Relaxed structures from a DFT study of interstitial H near the interface of HfO2 on Ge(001)

They can include metastable forms and reference structures, such as a clean host or a free molecule. Learned potentials proposed many of the starting structures, and made any amorphous part.

A periodic cell (Ge176H9Hf74O172, charge -1), relaxed in HSE06:
431
Lattice="11.3521 11.3521 0 -11.3521 11.3521 0 -0.0988 -0.4446 27.7928" pbc="T T T"
Ge -0.309 8.839 0.449
Ge -0.318 20.177 0.435
Ge 0.482 2.398 0.528
Ge 5.859 7.967 0.517
Ge 0.439 13.842 0.473
Ge 3.309 5.017 0.619
Ge -3.811 6.113 0.603
Ge -5.366 8.064 0.643
Ge 2.712 11.424 0.608
Ge 3.401 16.421 0.616
Ge -3.207 16.88 0.562
Ge -8.65 11.332 0.673
Ge -2.609 11.397 0.7
Ge 8.714 11.363 0.663
Ge -6.241 14.607 0.688
Ge 5.186 14.662 0.679
Ge -1.626 7.058 1.573
Ge 7.072 9.816 1.731
Ge -1.545 18.405 1.685
Ge -4.312 9.949 1.792
Ge 4.197 6.908 1.942
Ge 1.307 9.939 1.947
Ge 4.236 12.784 1.924
Ge 1.533 15.505 1.907
Ge 4.235 18.336 1.946
Ge -1.276 1.44 2.031
Ge 1.492 4.111 1.958
Ge -7.163 12.754 1.968
Ge 1.269 21.242 1.995
Ge -1.224 12.799 2.051
Ge -4.42 15.466 2.08
Ge 6.955 15.613 2.051
Ge -0.1 5.655 3.088
Ge -0.045 16.975 3.14
Ge -2.882 8.472 3.223
Ge 5.658 11.261 3.205
Ge -2.845 2.845 3.311
Ge 2.767 8.437 3.252
Ge 8.475 8.44 3.259
Ge -5.694 11.323 3.281
Ge 2.752 19.764 3.283
Ge -2.835 14.122 3.368
Ge 2.793 14.063 3.438
Ge 5.625 5.623 3.477
Ge 0.012 11.285 3.505
Ge 11.33 11.296 3.498
Ge -8.563 14.069 3.48
Ge 5.574 16.984 3.512
Ge 1.337 6.994 4.628
Ge -1.426 4.278 4.694
Ge -7.136 9.867 4.68
Ge 4.232 9.863 4.669
Ge -4.259 12.67 4.744
Ge 7.089 12.676 4.653
Ge -1.428 15.613 4.707
Ge 1.343 18.341 4.679
Ge 4.217 4.164 4.834
Ge -4.281 7.095 4.751
Ge 7.078 7.075 4.777
Ge -1.49 9.824 4.751
Ge 9.86 9.832 4.764
Ge 4.181 15.509 4.837
Ge 1.397 1.341 4.902
Ge 1.417 12.7 4.891
Ge 2.754 5.617 6.128
Ge -2.853 5.664 6.149
Ge -0.031 8.402 6.116
Ge 8.458 11.291 6.14
Ge 5.678 14.08 6.133
Ge -0.041 19.756 6.134
Ge -0.053 2.83 6.182
Ge -5.719 8.482 6.157
Ge 5.634 8.483 6.161
Ge -8.496 11.249 6.21
Ge -2.877 11.261 6.172
Ge 2.87 11.252 6.203
Ge -5.664 14.098 6.176
Ge -0.042 14.17 6.188
Ge -2.842 17.002 6.172
Ge 2.745 16.952 6.157
Ge -4.269 4.183 7.53
Ge -7.16 7.024 7.532
Ge 4.187 7.032 7.536
Ge 1.395 9.814 7.543
Ge -1.477 1.364 7.558
Ge 1.39 4.222 7.601
Ge -1.424 7.032 7.6
Ge -4.29 9.874 7.596
Ge 7.07 9.891 7.584
Ge -7.073 12.691 7.61
Ge -1.466 12.707 7.567
Ge 4.296 12.689 7.604
Ge -4.261 15.544 7.566
Ge 1.379 15.572 7.621
Ge -1.429 18.39 7.619
Ge 1.388 21.166 7.555
Ge -0.038 -0.092 8.937
Ge -5.724 5.597 8.931
Ge 5.621 5.606 8.942
Ge -0.025 11.256 8.942
Ge -2.858 2.802 8.991
Ge 2.835 2.785 8.983
Ge -0.022 5.616 9.033
Ge -8.568 8.4 8.989
Ge 2.784 8.414 8.996
Ge -2.833 8.481 9.004
Ge 8.514 8.496 9.011
Ge -5.672 11.274 9.037
Ge 5.694 11.279 9.041
Ge -2.846 14.145 9.002
Ge 2.844 14.135 8.977
Ge -0.026 16.971 9.05
Ge 1.386 1.326 10.314
Ge -4.285 7.019 10.315
Ge 7.058 7.033 10.318
Ge 1.399 12.684 10.314
Ge -1.408 4.169 10.434
Ge 4.23 4.218 10.434
Ge -7.134 9.815 10.36
Ge 4.228 9.831 10.365
Ge -4.241 12.716 10.417
Ge 7.125 12.721 10.431
Ge -1.401 15.518 10.445
Ge 4.236 15.569 10.43
Ge 1.365 7.039 10.473
Ge -1.399 9.884 10.469
Ge 9.955 9.893 10.479
Ge 1.366 18.397 10.483
Ge -2.841 5.676 11.748
Ge -5.711 8.389 11.745
Ge -8.577 11.242 11.708
Ge 2.8 11.277 11.715
Ge -2.852 17.019 11.735
Ge 0.023 2.683 11.81
Ge 5.63 8.391 11.755
Ge 0.042 14.037 11.82
Ge -5.688 14.106 11.806
Ge 5.677 14.124 11.814
Ge 2.743 5.584 11.879
Ge -2.771 11.376 11.872
Ge 8.601 11.386 11.899
Ge 2.754 16.94 11.877
Ge 0.003 8.474 11.966
Ge 0.007 19.834 11.982
Ge -4.107 4.114 13.14
Ge -4.304 9.923 13.065
Ge 7.056 9.92 13.06
Ge -7.216 12.679 13.091
Ge 4.156 12.715 13.128
Ge -4.114 15.451 13.121
Ge -7.144 7.001 13.225
Ge 4.192 6.998 13.235
Ge 1.325 4.134 13.28
Ge -1.461 7.014 13.337
Ge 1.481 9.96 13.305
Ge 1.336 15.508 13.301
Ge -1.46 18.349 13.313
Ge -9.88 9.963 13.36
Ge -1.32 12.709 13.409
Ge -1.287 1.361 13.451
Ge -5.475 17.008 14.321
Ge -5.474 5.665 14.351
Ge -5.843 11.207 14.415
Ge 5.523 11.202 14.415
Ge -0.539 5.095 14.508
Ge 8.195 8.349 14.508
Ge -3.171 8.371 14.539
Ge -0.551 16.445 14.516
Ge 2.67 2.547 14.608
Ge -2.263 3.315 14.58
Ge -8.143 8.767 14.611
Ge 3.198 8.781 14.595
Ge -2.273 14.658 14.566
O -4.563 7.209 14.739
O 6.796 7.203 14.715
Ge 2.636 13.898 14.655
Ge 0.29 11.461 14.884
Ge -11.004 11.505 14.984
O -6.922 10.007 15.236
O 4.422 10.015 15.215
H -5.056 11.938 15.511
H 6.322 11.927 15.509
O 1.486 12.722 15.497
O -9.756 12.734 15.571
O -7.463 14.437 15.678
H -0.093 5.333 15.94
H -0.103 16.698 15.944
O -5.476 16.59 16.038
O -5.517 5.241 16.064
O 3.61 14.142 16.061
O 3.09 5.612 16.155
O -8.644 8.374 16.206
O 2.648 8.437 16.187
O -3.342 8.801 16.243
O 8.08 8.772 16.22
O -2.699 14.386 16.244
O 3.041 16.87 16.246
O -2.678 3.051 16.265
O -0.343 10.696 16.297
O -0.332 22.159 16.423
O -2.851 5.93 16.713
O -2.841 17.269 16.702
Hf -4.674 7.117 16.908
Hf 6.665 7.114 16.884
O 0.204 7.747 16.895
O 0.172 19.17 16.952
O 4.994 7.992 17.241
Hf 4.128 4.342 17.29
Hf 1.995 6.775 17.338
O -6.337 7.991 17.319
O -9.13 10.574 17.445
O 2.223 10.661 17.367
O 4.382 11.965 17.423
O -5.489 14.358 17.442
Hf 1.966 18.148 17.372
Hf -7.154 9.789 17.54
Hf 4.159 9.789 17.533
O 8.246 11.865 17.504
O -6.988 12.005 17.456
O 5.873 14.365 17.462
Hf -3.789 15.534 17.52
Hf 4.081 15.69 17.461
Hf -3.77 4.192 17.55
O -3.112 11.857 17.551
Hf 2.482 12.636 17.686
O 2.375 3.193 17.841
Hf 0.545 9.545 17.842
O 6.207 10.322 17.767
O -5.161 10.354 17.82
O 0.371 5.581 17.928
Hf -8.892 12.509 17.934
O 0.352 16.945 17.915
Hf 6.3 12.445 17.972
Hf -5.056 12.472 18.042
O 2.251 14.649 18.034
Hf 0.473 20.929 17.993
Hf -1.386 6.789 18.104
Hf 8.247 9.865 18.079
Hf -1.416 18.111 18.123
Hf -3.107 9.868 18.152
O -1.38 8.833 18.325
O -5.307 5.585 18.421
O -5.355 16.932 18.385
O 7.697 7.705 18.545
O -1.414 20.123 18.511
Hf -1.584 1.525 18.617
O -3.63 7.73 18.579
O 0.448 12.542 18.56
O 0.499 1.211 18.677
O 2.997 5.519 18.712
Hf -1.626 12.867 18.671
O 2.106 8.251 18.754
O 3.024 17.008 18.778
O -0.858 3.482 18.91
O -0.93 14.842 18.923
O 1.961 19.586 18.87
O -3.389 14.021 18.989
O 8.032 14.024 18.994
O -2.885 16.571 19.037
Hf 1.038 4.082 19.101
O -2.82 5.234 19.052
Hf 0.915 15.494 19.218
O 9.771 11.003 19.302
O -1.626 11.007 19.418
O -7.293 9.814 19.595
O 4.087 9.858 19.574
O 2.837 12.419 19.733
O 0.908 10.165 19.791
O 4.287 15.005 19.767
O -10.463 10.23 19.927
O -5.585 12.179 19.933
O 5.786 12.189 19.864
O -8.486 12.363 19.913
O -7.044 14.947 19.897
Hf -4.413 6.449 19.989
O -0.985 6.753 20.04
O 7.591 10.02 20.006
Hf -4.443 17.779 19.958
O -3.795 10.049 20.085
O -1.004 17.913 20.066
Hf -2.229 3.892 20.513
Hf -2.261 15.271 20.527
O -5.376 8.089 20.638
O 5.97 8.077 20.581
Hf 0.929 12.089 20.583
Hf 3.484 5.333 20.706
Hf -8.921 9.042 20.741
Hf 2.458 9.034 20.674
Hf 3.476 16.718 20.742
Hf 0.887 0.805 20.789
O -1.31 1.789 20.751
O 1.244 2.824 20.753
O 1.395 5.32 20.755
Hf -5.681 10.167 20.796
Hf 5.728 10.165 20.759
O -1.414 13.176 20.77
Hf 4.421 13.348 20.812
O 1.165 14.127 20.802
O 1.366 16.7 20.848
Hf -6.897 13.336 20.971
Hf 9.255 10.213 21.114
Hf -2.169 10.309 21.24
O 3.364 7.257 21.26
O -3.452 5.347 21.379
O -3.444 16.752 21.389
O 3.349 18.618 21.35
O -5.942 5.715 21.465
O 5.415 5.698 21.469
O -0.816 4.539 21.779
O -0.819 15.786 21.833
Hf -0.47 6.732 21.921
Hf -0.438 17.999 21.937
O 0.843 8.341 22.041
O -2 8.468 22.007
O 1.966 10.803 21.98
O -1.97 19.762 21.96
O 4.106 9.45 22.067
O -7.26 9.467 22.134
O -9.419 10.81 22.119
O 0.832 19.667 22.105
O -3.204 2.994 22.165
O 10.789 11.111 22.208
O -0.524 11.182 22.178
O -3.264 14.397 22.175
O 8.199 11.431 22.284
O 5.395 11.579 22.296
O 5.398 14.367 22.349
Hf 1.039 3.98 22.449
O 3.081 4.344 22.45
Hf 5.1 7.647 22.405
O -5.994 11.599 22.376
O 3.24 13.015 22.427
O 3.096 15.599 22.39
Hf -6.243 7.638 22.462
O -3.159 11.523 22.462
O -8.145 13.045 22.532
Hf 1.069 15.263 22.525
O -5.991 14.421 22.566
O 6.697 9.192 22.741
Hf -1.778 1.688 22.785
Hf -4.649 4.452 22.76
O -4.655 9.204 22.823
Hf -1.771 13.152 22.832
Hf -4.606 15.843 22.794
O 0.3 2.063 23.133
Hf 3.591 11.161 23.309
O 0.835 5.837 23.409
O -4.578 6.645 23.424
O 6.726 6.648 23.426
Hf 0.583 9.857 23.366
Hf -7.81 11.184 23.41
O 0.246 13.482 23.355
Hf 0.558 21.17 23.442
O -1.782 6.425 23.506
O 0.84 17.113 23.458
O -1.782 17.751 23.502
Hf 8.31 8.087 23.738
Hf -3.037 8.091 23.794
Hf 6.73 11.116 23.866
Hf 3.907 14.421 23.853
Hf -7.549 14.539 23.948
Hf -4.667 11.074 23.95
O 2.375 9.787 24.296
O -6.794 7.429 24.407
O 4.562 7.444 24.357
O -1.044 9.075 24.414
O -9.018 9.803 24.436
O 5.018 16.008 24.408
O -1.084 20.402 24.444
O -1.717 3.141 24.452
O 1.781 3.691 24.525
O 8.819 12.137 24.535
O -1.88 14.68 24.476
O 1.936 14.994 24.563
O -3.874 4.332 24.672
O -6.441 10.385 24.746
O 4.946 10.369 24.659
O -2.171 12.248 24.661
O 4.814 4.707 24.773
O 3.051 12.659 24.85
O 6.386 12.975 24.763
O -4.039 15.851 24.774
O -8.42 12.731 24.933
O -4.727 12.901 24.901
O 0.056 -0.01 24.981
O 7.869 9.744 24.968
O -3.41 9.802 25.015
O 0.246 11.242 25.03
Hf 0.983 1.82 25.09
Hf -1.997 5.245 25.101
Hf 1.102 13.095 25.17
Hf -2.033 16.652 25.152
Hf 6.014 6.247 25.342
Hf 1.478 5.727 25.363
Hf -5.315 6.156 25.36
Hf 1.488 17.021 25.402
Hf 8.036 13.773 25.535
O -3.281 18.272 25.538
O -3.265 6.827 25.579
Hf 3.64 8.839 25.592
Hf -1.623 10.589 25.619
Hf 9.598 10.58 25.598
Hf -7.7 8.775 25.666
Hf -3.163 13.725 25.716
O 2.164 7.503 25.782
O 2.169 18.807 25.819
O -0.316 5.609 26.081
O -0.314 16.968 26.111
O -0.134 13.812 26.635
O -0.062 2.497 26.716
O -6.02 7.7 26.744
O 5.205 7.787 26.674
O 2.618 4.853 26.821
O 2.739 16.199 26.795
O -2.509 3.849 26.912
H 0.26 8.043 26.918
H 0.253 19.337 26.921
O 8.429 11.889 26.979
O -2.861 11.959 27.034
O -2.761 15.437 27.002
H -1.598 3.56 27.101
O -4.931 5.115 27.057
H 5.502 13.741 27.07
H -5.848 13.756 27.077
O -7.941 9.857 27.344
O 3.374 9.941 27.255
O -1.512 9.795 27.614
O 9.821 9.756 27.585
O 1.552 12.206 27.587
O -9.843 12.069 27.651
O -4.705 17.384 27.657
